Zr5Si3 (space group I4/mcm) by r²SCAN => CIELAB lightness 75, CIE 1976 a* coordinate 0.00, CIELAB b* 4, C*$_{ab}$ 4
CsAu$_3$Si (space group C2/m, monoclinic) by r²SCAN => mean Bader effective charge Q$_B$ of Cs 0.79 e, mean Bader effective charge Q$_B$ of Au -0.56 e, mean Bader effective charge Q$_B$ of Si 0.90 e